Simulation summary

ZnHg3CdSe5 (R3m); Stillinger-Weber (force field); Voigt–Reuss–Hill shear modulus: 22.11 GPa; E_VRH: 58.48 GPa; elastic tensor component C11: 91.16 GPa; elastic tensor component C12: 41.12 GPa; elastic tensor component C13: 35.92 GPa; elastic tensor component C33: 86.37 GPa
Ga3CuAs2Te2 (P-4m2), +0.5% biaxial strain in the (110) plane; PBEsol; volume: 24.8 Å^3/atom
Sn3VS5Se3 (Pm); rVV10; volume: 23.9 Å^3/atom
In2PAs (P3m1), +2.4% biaxial strain in the (0001) plane, other dimensions held; HSEsol; calculated minimum vertical band gap: 0.494 eV